DFT results

Crystal; Space group; System; experiment; Functional; Remark; Result
TaRh; P21/m; -; -; r²SCAN; -; "electronic density of states near the Fermi level (within about 0.2 eV) 0.619 states/eV per atom; avg. Fermi velocity vF 4.954 10⁵ m/s; structural energy difference relative to the Pmma form -5.29 meV atom⁻¹"
AlZr4In5; P4/mmm; -; -; HSE06; -; electronic density of states near the Fermi level (within about 0.2 eV) 0.423 states/eV per atom
CoPd4In5; P4/mmm; -; -; PBEsol; -; "electronic density of states near the Fermi level (within about 0.2 eV) 0.400 states/eV per atom; spin polarization ratio near the Fermi energy -4.25 %; largest local magnetic moment (spin contribution) 0.651 μ_B; magnetocrystalline anisotropy energy (MAE, easy axis positive) 0.005 meV atom⁻¹; MCA energy density (+ easy axis, − easy plane) 0.051 MJ/m³; orbital part of the moment on the most strongly magnetic element 0.054 μ_B"
W4Ru5Al; P4/mmm; lattice fixed to that of Ta4Ru5Al; -; r²SCAN; -; electronic density of states near the Fermi level (within about 0.2 eV) 1.053 states/eV per atom
Hg2Cd2S3Se; P4/mmm; on the lattice of Pb2Cd2S3Se; -; r²SCAN; -; electronic density of states near the Fermi level (within about 0.2 eV) 0.276 states/eV per atom
YUO4; P4/mmm; -; -; HSE06; doubtful; "electronic density of states near the Fermi level (within about 0.2 eV) 0.110 states/eV per atom; spin polarization ratio near the Fermi energy 100 %"
Hf5Al2C3; R-3m; -; -; AM05; -; electronic density of states near the Fermi level (within about 0.2 eV) 0.243 states/eV per atom
Zr4Ti2WBi; Amm2; -; -; vdW-DF; -; electronic density of states near the Fermi level (within about 0.2 eV) 0.886 states/eV per atom
Au2AgSn4; R-3m; under 6 GPa pressure; -; LDA; -; electronic density of states near the Fermi level (within about 0.2 eV) 0.382 states/eV per atom
CoPt3; Pmmn; -; CoPt3 (Cu3Au type, Pm-3m): ordered moment 1.64 μB (for Co, atomically ordered); OFR2; -; "electronic density of states near the Fermi level (within about 0.2 eV) 1.273 states/eV per atom; spin polarization ratio near the Fermi energy -40.41 %; largest local magnetic moment (spin contribution) 2.067 μ_B"
WReO6; -; sheet; -; PBEsol; -; electronic density of states near the Fermi level (within about 0.2 eV) 0.351 states/eV per atom
CdSnS; Cmcm; under 1 GPa pressure; -; r2SCAN+rVV10; -; electronic density of states near the Fermi level (within about 0.2 eV) 0.245 states/eV per atom
MnFe2Ga3; Cmmm; -; -; r²SCAN; -; "electronic density of states near the Fermi level (within about 0.2 eV) 0.603 states/eV per atom; spin polarization ratio near the Fermi energy -36.81 %; largest local magnetic moment (spin contribution) 3.147 μ_B"
Fe5Ga2Si; I4/mmm; +1.5% (001) biaxial strain; -; r2SCAN-L; -; "electronic density of states near the Fermi level (within about 0.2 eV) 0.675 states/eV per atom; spin polarization ratio near the Fermi energy 58.81 %; largest local magnetic moment (spin contribution) 2.169 μ_B"
CrMn2Ir; Fm-3m; -; -; LDA (VWN); doubtful; "electronic density of states near the Fermi level (within about 0.2 eV) 0.692 states/eV per atom; avg. Fermi velocity vF 2.173 10⁵ m/s; spin polarization ratio near the Fermi energy 41.42 %; largest local magnetic moment (spin contribution) 3.267 μ_B"
Zr3W2; I4/mmm; lattice fixed to that of Ta3W2; -; rMS-RPBEl; -; electronic density of states near the Fermi level (within about 0.2 eV) 1.390 states/eV per atom